DFT results

r2SCAN gives rhombohedral SnCl$_3$ in R$\bar{3}$, #148 (window: 150 450) a frequency of the most intense Raman mode in the 150–450 cm⁻¹ range of 298 cm-1, a Raman scattering efficiency of the strongest peak in the 150–450 cm⁻¹ range of 2300.9 10⁻⁹ per cm and steradian, a total Raman scattering efficiency in the 150–450 cm⁻¹ range (excluding LO modes) of 3654.1 10⁻⁹ per cm and steradian, an area of the strongest Raman peak at 150–450 cm⁻¹ normalized to the total area above 50 cm⁻¹ (LO phonons omitted) of 54 % and a highest zone-centre vibrational wavenumber excluding the longitudinal-optical (LO) shift of 298 cm-1.